DFT results

Q: What does rMGGAC give for the B1 Cr1 W1 (001) surface (Pnma) (thickness t = 10.6 Å)?
A: The average DOS within approximately ±0.2 eV of the Fermi level is 0.598 states/eV per atom.

Q: What does DFT-r2SCAN give for ordered Mg₀.₇₅Cd₁.₂₅Si (P4̄3m)?
A: The atomic volume is 21.4 Å^3/atom.

Q: What does PET-OMat-S (machine-learned potential) give for the Ag2 Ba2 Se5 Th1 (010) surface (C2/m) (thickness t = 4.3 Å)?
A: The γ_surf is 0.40 J/m^2.

Task: estimate the DFT-HSE06 result for a substitutional chromium impurity at the tantalum site in Ta₂GaC MAX phase (P6₃/mmc) (1 in every 16 substituted).
Answer: ΔE_sub 2.52 eV

Task: estimate the PET-OMat-S+D3(BJ) (machine-learned potential) result for a substitutional antimony impurity at the sulfur site (site 2 of 3) in ordered Mg₀.₄Cd₀.₆S₀.₆Te₀.₄ (Cm) (1 in every 9 substituted).
Answer: ΔE_sub 2.23 eV

Task: estimate the DFT-PBEsol result for the Ge1 Mg1 Mn1 (100) surface (P4/nmm) (thickness t = 7.7 Å).
Answer: average nearest-neighbor distance 2.523 Å, distance between the top and bottom atomic planes of the slab 5.990 Å and shortest interatomic distance d_min 2.392 Å

Q: What does DFT-HSE06 give for neutral interstitial lead in Mg1 Pb3 S5 Sn1 (Cm) (30-atom host supercell)?
A: The computed largest gap near EF is 0.703 eV and the computed HOMO-LUMO energy gap ΔEHL is 0.703 eV.

Task: estimate the DFT-PBEsol result for ordered Hf₀.₈₇₅Ti₀.₁₂₅C (C2/m).
Answer: average DOS within approximately ±0.4 eV of the Fermi level 0.151 states/eV per atom

Task: estimate the PET-OMat-S (machine-learned potential) result for a neutral gallium vacancy defect (site 1 of 2) in ordered Ga₀.₇₅Al₀.₂₅P₀.₅As₀.₅ (Fmm2) (32-atom host supercell, chemical potentials taken from the elemental phases).
Answer: defect formation enthalpy ΔHf 3.65 eV

Task: estimate the DFT-PBEsol result for Mg2Zn2S3Te (Cm).
Answer: computed direct band gap 1.172 eV

Task: estimate the BEEF-vdW result for MnRh6Cd3In2 (Cmmm).
Answer: net magnetization 0.37 μB per atom

Task: estimate the MS-PBEl result for a neutral tungsten vacancy defect in Nb1 W4 Zr1 (F4̄3m) (24-atom host supercell, chemical potentials taken from the elemental phases).
Answer: defect formation enthalpy ΔHf 3.53 eV

Task: estimate the DFT-r2SCAN result for Ag1 Au6 Zr1 (C2/m).
Answer: average DOS within approximately ±0.4 eV of the Fermi level 0.375 states/eV per atom

Task: estimate the DFT-HSE06 result for a neutral silicon vacancy defect (site 1 of 4) in Ge3 Si4 Sn7 (P1) (42-atom host supercell, chemical potentials taken from the elemental phases) (remark: doubtful: it includes the strain energy of another functional's geometry).
Answer: defect formation enthalpy ΔHf -0.22 eV

Task: estimate the DFT-r2SCAN result for the Al6 Au3 Co1 (112̄0) surface (P3m1) (thickness t = 8.5 Å).
Answer: average nearest-neighbor distance 2.480 Å, distance between the top and bottom atomic planes of the slab 6.716 Å and shortest interatomic distance d_min 2.343 Å

Q: What does DFT-r2SCAN give for Sc substituting for Nb (site 3 of 3) in Nb7Au (P4/mmm) (1 in 28)?
A: The average DOS within approximately ±0.4 eV of the Fermi level is 0.857 states/eV per atom.